Simulation summary

crystal; system; functional; remark; E_removal (neutral SiHF to infinite separation, unrelaxed) [eV]
H-terminated Si(100)-(2×1) (one H per dimer atom) after addition of 0.8 HF per nm²; recoil ejection of SiHF from the surface, kick along the outward normal to the group SiHF as a whole, which has 2 Si-Si bonds to the surface and whose Si lies 1.34 Å below the highest atom, 1.18 nm² cell at 0 K; RPBE on r2SCAN geometries; the same calculation in r2SCAN missed its lab check on differences between elements' cohesive energies; 3.70